DFT results

Compound & Case & Functional & Remark & Number of electrons donated to the metal gate by the defect, Bader partitioning & Bader partial charge of F [e] \\
\hline
interstitial F in a heterostructure of monoclinic HfO$_2$(010) between TiN(001) electrodes carrying 3.7 extra O per square nanometre & 2.6 Å from the electrode's outer plane at interface 1, 9.4×10¹³ per cm² & HSE06 & one site in one model & -0.41 & -0.78 \\